Simulation summary

AlNbC2 (space group P63mc, no. 186) by PBE => electron effective mass 0.51 electron masses